Computed values

According to PBEsol on r2SCAN+rVV10 geometries, Gd in place of Hf paired with a vacancy of O at the 180° domain wall on (010) in polar orthorhombic (Pca21) Hf0.5Zr0.5O2 (with the tetragonal pattern reversed and the polar layers in register, which is locally Pbca, cations ordered in planes that alternate along c, charge +1, defect at (0, 0, 0) and (0.25, -0.25, 0.25) of the non-polar parent's cell, 3-fold O site, one defect per 53 Å² of wall, wall moving with oxygen crossing the cation plane) (remark: not checked against measurements) has a barrier for the same area of wall without the defect of 0.729 eV.
According to LC-ωPBE-D3(BJ)/SMD//B3LYP-D4, the conversion of H<sub>2</sub>O and Si(OH)<sub>3</sub>(OBF<sub>2</sub>) to BF<sub>2</sub>(OH) and Si(OH)<sub>4</sub> in an aqueous medium (in pure water, 1 M undissociated molecules, continuum solvation only) (remark: checked against only a few measurements) has a Gibbs energy of reaction at 25 °C of -15.6 kJ/mol.
According to HSE06 (partly with r2SCAN force constants) + T-matrix and Boltzmann transport, a germanium-for-aluminum substitution in α-Al<sub>2</sub>O<sub>3</sub> (R-3c) (charge state +1, free-carrier scattering neglected, directionally averaged) (remark: the same calculation in r2SCAN missed its lab check on dopants that give free carriers; the defect's scattering is probably a little low) has a lattice thermal conductivity at 300 K (1e17 defects/cm³) of 37.3 W/(m K), a lattice thermal conductivity at 300 K (1e18 defects/cm³) of 37.3 W/(m K), a lattice thermal conductivity at 300 K (1e19 defects/cm³) of 36.7 W/(m K), a lattice thermal conductivity at 300 K (1e20 defects/cm³) of 32.6 W/(m K) and a lattice thermal conductivity at 300 K (1e21 defects/cm³) of 20.8 W/(m K).
At the scalar-relativistic ωB97M-V level, a neutral Ti atom interacting with a neutral Pd atom in vacuum (lowest-energy state found, with respect to the isolated atoms) (remark: not checked against measurements) shows an interaction energy (1.2 Å apart) of 42.75 eV, an interaction energy (1.3 Å apart) of 25.65 eV, an interaction energy (1.4 Å apart) of 14.90 eV, an interaction energy (1.5 Å apart) of 8.295 eV, an interaction energy (1.6 Å apart) of 4.296 eV and an interaction energy (1.8 Å apart) of 0.493 eV.
At the r2SCAN level, an Rh atom inserted into amorphous W<sub>64</sub>B<sub>20</sub>N<sub>16</sub> (optimized from starting points in the largest free-volume pockets, avg. over sites) (remark: a learned potential made the glass) shows a Bader charge of Rh (at the easiest hop's saddle) of -0.34 e, a Bader volume of Rh (at the easiest hop's saddle) of 15.4 Å³, a magnetic moment of Rh (at the easiest hop's saddle) of 0.0 μB and a distance from Rh to its nearest atom (at the easiest hop's saddle) of 2.04 Å.
At the ωB97X-D3(BJ) level, the reactant complex of the gas-phase reaction HF + cyclo[NHSiH2NHSiH2] → NH2SiH2NHSiH2F (singlet; second reactant: a molecular model of a silazane ring of two Si; surface modeled: silicon nitride) (remark: a structure keeps a stray imaginary mode) shows an entropy at 298 K and 1 bar relative to the separated reactants of -121.5 J/(mol K).
At the HSE06 on r2SCAN geometries level, an O atom (bonded to 1 In and 3 Zn; 3.19 Å from the defect) at an O vacancy (charge +2; the missing O was bonded to 1 In and 3 Zn; nearest metals Zn at 2.1 Å, In at 2.2 Å, Zn at 2.3 Å, Zn at 2.4 Å and In at 3.4 Å) in amorphous In-Zn oxide (In:Zn = 1:3) (remark: such values missed their lab check; a learned potential made the glass; includes a lasting rearrangement of the glass) shows a quadrupole coupling C_Q of ¹⁷O of -1.98 MHz.
According to LC-ωPBE-D3(BJ)/SMD//B3LYP-D4, the aqueous cleavage of the Si-O bond of SiF3-OSO2OH (a cluster model of SiO2 in sulfuric acid) by water (helped by H3PO4) (3 additional explicit H₂O, etchant at 1 mol L⁻¹, associative reaction path) (remark: this method missed its lab check; in ωB97M-V/SMD it lies below a neighboring minimum, so is no barrier from that side) has a Gibbs energy of the third transition state relative to the separated reactants (H transfer, 25 °C) of -61.5 kJ/mol.
According to HSE06, Y on Hf's site in a stack of orthorhombic Hf0.5Zr0.5O2 between TiN(111) electrodes with 5.6 more O per nm² (2.9 Å from the electrode's outer plane at interface 1, at a site bonded to 7 O, 6.3×10¹³ per cm²) (remark: one site in one model; run without spin; a hybrid's energy for a metal is a doubtful reference; not checked against measurements) has a formation energy at the electrode's Fermi level (against hcp Y and hcp Hf) of -1.76 eV.
At the optB88-vdW//rev-vdW-DF2 level, HCl_ads on molybdenum (110) (remark: the same calculation in rev-vdW-DF2 missed its lab check on binding energies; some starts fell apart, so it may be short-lived) shows a harmonic free energy of adsorption at 10 Pa (200 °C) of 0.59 eV, a harmonic free energy of adsorption at 10 Pa (300 °C) of 0.78 eV and a harmonic free energy of adsorption at 10 Pa (400 °C) of 0.97 eV.
According to r2SCAN, Mn diffusing along the Σ11 (113)[1-10] STGB of fcc Cu (remark: this method missed its lab check) has a migration barrier of the pair of substitutional Mn and a vacancy on Cu sites (along [1-10]) of 0.60 eV and a migration barrier of the pair of substitutional Mn and a vacancy on Cu sites (along [33-2]) of 1.01 eV.
According to PBEsol, the (221)[1-10] Σ9 symmetric tilt grain boundary in fcc aluminum (remark: the same calculation in r2SCAN missed its lab check) has a grain boundary energy of 0.518 J/m².
At the harmonic transition-state theory on rev-vdW-DF2 level, the reaction Ir(Me-amd)* + O* → Ir* + CH3NC(CH3)(O)NCH3* on Ir(111) (Me-amd: N,N'-dimethylacetamidinate) (remark: this method missed its lab check on barriers; the saddle is only one stage's, and another may be higher; DFT didn't follow the whole path) shows a log10 of the forward rate constant in s⁻¹ (200 °C, per site at unit coverages) of -5.8, a log10 of the forward rate constant in s⁻¹ (300 °C, per site at unit coverages) of -3.0, a log10 of the forward rate constant in s⁻¹ (400 °C, per site at unit coverages) of -1.0 and a log10 of the backward rate constant in s⁻¹ (300 °C, per site at unit coverages) of 9.0.
According to HSE06-D3(BJ)//r2SCAN+rVV10, the reaction HfI3* + F* + SiI4(g) → HfI4* + SiFI3(g) at a top Hf atom (originally bonded to 6 F) on HfF<sub>4</sub> (amorphous) (1.39 nm² surface cell) (remark: not checked against measurements; a state may be metastable; one site of one small amorphous model) has a reaction energy of the ligand's uptake of 0.42 eV.
According to HSE06 on r2SCAN geometries, GaN (hexagonal, P63mc) with 6.25% Be occupancy on the Ga site (2.7×10²¹ cm⁻³) (periodically repeated neutral dopants, lattice constants fixed at the undoped r2SCAN values, no SOC) (remark: not checked against measurements) has a dopant scattering potential for holes (rms matrix element times cell volume, between states 0.61 Å⁻¹ apart and 0.17 eV from the band edge) of 26 eV Å³.
According to r2SCAN+rVV10//rev-vdW-DF2, *SiFCH₃ → *SiCH₃ + *F on Mo₃Si(110) (Si-terminated) (remark: the same calculation in rev-vdW-DF2 missed its lab check) has an activation barrier from the adsorbed reactant of 0.53 eV.
According to r2SCAN, wurtzite Al<sub>0.67</sub>Sc<sub>0.33</sub>N doped with 8.33% Gd on the cation sites (zero pressure, single Al<sub>28</sub>Sc<sub>16</sub>Gd<sub>4</sub>N<sub>48</sub> SQS realization, lowest switching path found with all atoms free to move independently, 48 f.u.) (remark: not checked against measurements) has a switching barrier of 61.5 meV per formula unit.
According to LAK on r2SCAN geometries, an O atom (bonded to 1 In and 2 Ga; to 2 In and 2 Ga without the defect; 3.92 Å from the defect) at an O vacancy (charge +2; the missing O was bonded to 1 In and 2 Ga; nearest metals Ga at 1.7 Å, Ga at 1.9 Å, In at 2.2 Å, In at 3.2 Å and Ga at 3.5 Å) in amorphous In-Ga oxide (In:Ga = 1:2) (remark: such values missed their lab check; a learned potential made the glass) has a quadrupole coupling C_Q of ¹⁷O of 4.41 MHz.
According to LAK on r2SCAN geometries, an In atom (bonded to 4 O and 1 H; to 5 O without the defect; 1.91 Å from the defect) at an O vacancy holding two H (charge 0; as two H on metals; the missing O was bonded to 2 In, 1 Ga and 1 Zn; nearest metals Ga at 1.7 Å, Zn at 2.0 Å, In at 2.2 Å, In at 2.6 Å and Zn at 3.3 Å) in InGaZnO<sub>4</sub> (amorphous, quench rate = 3 K/ps) (remark: such values missed their lab check, which had only other elements; a learned potential made the glass) has a quadrupole coupling C_Q of ¹¹⁵In of 366 MHz.
According to r2SCAN+rVV10, a single Ru adatom on one layer of pseudomorphic Al on Ru(0001) (remark: this method missed its lab check on metal adatoms; the added element's arrangement is assumed) has an adsorption energy from the free atom (negative if bound) of -5.194 eV.
According to CCSD(T)//ωB97X-D3(BJ), the gas-phase dissociative electron attachment e⁻ + B(allyl)Me2 → BMe2⁻ + allyl (remark: not checked against measurements) has a thermochemical threshold energy at 0 K of 3.59 eV.
According to PBEsol + defect scattering theory, an aluminum-for-zirconium substitution in orthorhombic ZrSi<sub>2</sub> (Cmcm) (remark: not checked against measurements) has a residual resistivity in the dilute limit (averaged over directions) of 43.5 μΩ cm per at.%.
According to RPBE, tin at the Σ5 (310)[001] symmetric tilt grain boundary in fcc rhodium (1 solute atom per 0.91 nm²) (remark: only its sign in r2SCAN was checked against measurements) has a Rice-Wang change in the work of separation per solute atom (negative if embrittling) (solute left where the cleavage finds it) of -0.74 eV.
According to r2SCAN+rVV10, the etch step Cl2(g) → Cl (on 1 Mg) + Cl (on 1 O) (Cl2 breaking its Cl-Cl bond) on adsorbate-free MgO(100) (1.41 nm² surface cell) has a theoretical gap of the thin slab with its surface states (before the step) of 4.07 eV, a theoretical gap of the thin slab with its surface states (at the transition state) of 1.58 eV and a theoretical gap of the thin slab with its surface states (with the products adsorbed) of 1.31 eV.
At the PBEsol level, Cu self-diffusion along the coincidence interface of Cu(111) with Al-terminated wurtzite AlN(0001) (13:9 supercell match, relative rotation 13.9°, with the strain (-2.2% and -2.2%) applied to AlN) (remark: the same calculation in r2SCAN missed its lab check; an idealized interface) shows a migration barrier of the Cu vacancy (along [-101]) of 0.77 eV, a migration barrier of the Cu vacancy (along [1-21]) of 0.77 eV, a migration barrier of the Cu self-interstitial (along [-101]) of 0.52 eV and a migration barrier of the Cu self-interstitial (along [1-21]) of 0.52 eV.
According to HISS, a vacant C site near the SiO<sub>2</sub>/4H-SiC interface, SiO<sub>2</sub> on both polar faces (in 4H-SiC, 6.4 Å from Si-face SiO<sub>2</sub>/4H-SiC(0001) interface 1, site coordinated by 4 Si) (remark: one site in one model; the same calculation in HSE06 missed its lab check) has an effective correlation energy U (charge +1) of 0.07 eV, an effective correlation energy U (charge 0) of 1.14 eV and an effective correlation energy U (charge -1) of 0.06 eV.
At the PBE0-D3(BJ)/SMD//B3LYP-D4 with no outer waters level, the aqueous conversion of [Hf(CH3O3S)(OH)3(H2O)2] (distorted octahedral, singlet, ligand bound by 1 sulfuryl O) to [Hf(CH3O3S)(OH)3(H2O)] (octahedral, singlet, ligand bound by 2 sulfuryl O) (balanced by liquid water; ligand, in any protonation state: methanesulfonate) (remark: not checked against measurements) shows a standard Gibbs energy change at 25 °C of 16.1 kJ/mol.
At the ωB97X-D3(BJ) level, gaseous NiCp(allyl)⁺ (doublet, rearranged, cation of: (allyl)(cyclopentadienyl)nickel) shows a zero-point energy of 4.315 eV.
According to LC-ωPBE-D3(BJ)/SMD//B3LYP-D4, the aqueous cleavage of the Si-Cl bond of Si(OSiH3)3-Cl (a cluster model of SiO2 with leftover Cl) by water (helped by HF) (3 additional explicit H₂O, etchant at 1 mol L⁻¹, associative reaction path) (remark: this method missed its lab check) has a Gibbs energy of the reactant complex relative to the separated reactants (25 °C) of 34.5 kJ/mol, a Gibbs energy of the first transition state relative to the separated reactants (Si-O forms, 25 °C) of 61.1 kJ/mol, a Gibbs energy of the intermediate relative to the separated reactants (adduct, 25 °C) of 54.5 kJ/mol and a Gibbs energy of the product complex relative to the separated reactants (25 °C) of 4.3 kJ/mol.
According to PBE0-D3(BJ)//ωB97X-D3(BJ), the gas-phase ion-pair formation e⁻ + TiCp(OH) → TiCp⁺ + OH⁻ + e⁻ (remark: not checked against measurements) has a thermochemical threshold energy at 0 K of 9.28 eV.
According to RPBE on rescaled PBEsol geometries, the step along [1-10] on the (110) surface of cubic W (Im-3m) (single-layer height, without reconstruction) (remark: the same calculation in r2SCAN+rVV10 missed its lab check) has a ratio of step energies (this one's per length to that of the step along [1-11]) of 1.15 and a step formation energy per length (extrapolated to an isolated step from terraces 4.7 to 14.2 Å wide) of 205.0 meV/Å.
According to B2GP-PLYP-D3(BJ)//ωB97X-D3(BJ), the SiH<sub>3</sub> + SH dissociation channel of the isolated SiH<sub>3</sub>(SH) molecule (remark: not checked against measurements) has a bond dissociation energy at 0 K of 3.66 eV.